Crystal & Symmetry & Theory & Optical dielectric constant calculated with r2SCAN \\
\hline
TmCuW2O8 & P2/c & r²SCAN & 6.40 \\